compound  space group  case  theory  remark  ⁹¹Zr quadrupole coupling constant CQ [MHz]
monoclinic ZrO2  P21/c  substitutional vanadium impurity at the zirconium site, charge +2, spin 1/2, about C1 symmetry, nucleus: Zr with 7 O at 2.01 to 2.32 Å, 2.15 Å from the atom with the most spin  PBEsol on HSE06 geometries  not checked against measurements; a lower, rearranged state exists  -26.7